Simulation summary

Q: What does HSE06-D3(BJ)//r2SCAN+rVV10 with a ωB97M-V cluster correction give for the etch step (*O)2SiF2 + HF(g) + HF(g) → (*O)SiF3 + *OH + HF(g) (HF breaking the Si-O back bond, with a second HF as the proton's relay; once the site has reacted with 1 HF) on (101) α-cristobalite SiO2 bearing 4.9 NH2 groups per nm² (supercell cross-section 1.63 nm²) (remark: not checked against measurements; the surface is metastable, as it has a lower form)?
A: The pre-reaction coadsorption energy of the two molecules (negative values indicate binding) is -1.28 eV, the energy of the separated products relative to the separated reactants is -0.20 eV and the energy of the adsorbed products relative to the separated reactants is -0.63 eV.